Computed values

## SiO2(101) (α-cristobalite, 4.9 single silanols/nm²), band of the O-H stretch of weakly hydrogen-bonded OH bonded to Si (one mode per cell) at the reacting site after the step O-H* + Si(nPr)(OMe)3 → O-Si(OMe)3* + C3H8, cell area 1.6 nm²
DFT (PBEsol) results
remark: not checked against measurements; the product may have lower forms; rough, from few k-points
IR band intensity per simulation cell (sum over both field directions parallel to the surface): 470 km/mol